Computed values

According to PBE, HfZrSi2O8 (space group Pm, no. 6) has a Si-site bond length averaged over the 6 nearest neighbours of 1.864 Å.